formula & system & functional & remark & result \\
\hline
gas-phase silylation reaction Ti(N(CH$_{3}$)$_{2}$)4 + SiH$_{2}$Cl$_{2}$ → Ti(N(CH$_{3}$)$_{2}$)3(SiHCl$_{2}$) + HN(CH$_{3}$)$_{2}$ & - & r2SCAN-D4//ωB97X-D3(BJ) & not checked against measurements; part of the path wasn't followed, so the barrier may be higher & enthalpy of the singlet transition state for step 2 of 2 relative to the separated reactants at 298 K 77.0 kJ/mol \\
gas-phase protolysis Ti(NH2)CpCl2 + NH3 → Ti(NH2)2CpCl + HCl & - & PBE0-D3(BJ)//ωB97X-D3(BJ) & the same calculation in ωB97M-V missed its lab check on activation energies & enthalpy of the singlet transition state for step 1 of 2 relative to the separated reactants at 298 K 46.4 kJ/mol \\
the gas-phase silylation Pt(acac)2 + SiHCl3 → Pt(SiCl3)(acac) + Hacac & Hacac: acetylacetone (enol), acac: acetylacetonate & ωB97M-V//ωB97X-D3(BJ) & not checked against measurements & enthalpy of the singlet transition state for step 1 of 2 relative to the separated reactants at 298 K 105.3 kJ/mol \\
gas-phase ligand-exchange reaction WOF$_{4}$ + BCl$_{3}$ → WOClF$_{3}$ + BCl$_{2}$F & - & PW6B95-D3(BJ)//ωB97X-D3(BJ) & not checked against measurements & enthalpy of the singlet transition state for step 1 of 2 relative to the separated reactants at 298 K 4.2 kJ/mol \\
gas-phase protolysis Ni(Me-amd)2 + HI → Ni(Me-amd)I + HMe-amd & HMe-amd: N,N'-dimethylacetamidine, Me-amd: N,N'-dimethylacetamidinate & PBE0-D3(BJ)//ωB97X-D3(BJ) & the same calculation in ωB97M-V missed its lab check on activation energies; spin-contaminated & enthalpy of the singlet transition state for step 2 of 2 relative to the separated reactants at 298 K -95.6 kJ/mol \\
gas-phase protolysis Sc(acac)3 + HI → Sc(acac)2I + Hacac & Hacac: acetylacetone (enol), acac: acetylacetonate & r2SCAN-D4//ωB97X-D3(BJ) & the same calculation in ωB97M-V missed its lab check on activation energies & enthalpy of the singlet transition state for step 2 of 2 relative to the separated reactants at 298 K -5.1 kJ/mol \\
the gas-phase ligand exchange TiF4 + TiCl4 → TiClF3 + TiCl3F & - & ωB97M-V//ωB97X-D3(BJ) & not checked against measurements; DFT didn't confirm the whole path & enthalpy of the singlet transition state for step 1 of 2 relative to the separated reactants at 298 K -10.5 kJ/mol \\
gas-phase reaction RhF$_{6}$ + HCOOH → Rh(HCOO)F$_{5}$ + HF & - & ωB97M-V//ωB97X-D3(BJ) & this method missed its lab check on activation energies & H(TS) − H(separated reactants) at 298 K, quartet path, step 2 of 3 37.6 kJ/mol \\
gas-phase ligand-exchange reaction HfF$_{4}$ + SnCl$_{4}$ → HfClF$_{3}$ + SnCl$_{3}$F & - & ωB97M-V//ωB97X-D3(BJ) & not checked against measurements & enthalpy of the singlet transition state for step 1 of 2 relative to the separated reactants at 298 K -12.5 kJ/mol \\
gas-phase ligand exchange Cu(hfac)(vtms) + BH3 → CuH(vtms) + BH2OC(CF3)(CHC(CF3)(O)) & hfac: hexafluoroacetylacetonate, vtms: vinyltrimethylsilane, SiC5H12 & PW6B95-D3(BJ)//ωB97X-D3(BJ) & not checked against measurements & enthalpy of the singlet transition state for step 2 of 2 relative to the separated reactants at 298 K -59.3 kJ/mol \\